Mo3 Se3 Te5 Zr1 [#6], biaxial ε∥ = +2.25%, (001) plane | PBE+D3(BJ) | cell volume per atom: 24 Å³/atom
I2 Na1 Tl1 [#123], constrained to the TlInI2 lattice | PBEsol | mean NN distance: 3.541 Å | mean Na-site bond distance (CN = 8): 3.520 Å
Ag1 Br1 Cl3 Li3 [#107] | PBE | cell volume per atom: 20 Å³/atom
Hf1 O4 V1 [#26] | LDA | total magnetic moment per atom: 0.1 μB/atom